DFT results

Cd1 O3 Sn2 (space group C2/m), uniaxially strained by +1.2% along [010] | DFT (LDA) | calculated E_g^dir: 1.601 eV
Li6S2HI (space group C2), +3% biaxial strain in the (001) plane | HSE06@PBE | calculated E_g^dir: 4.691 eV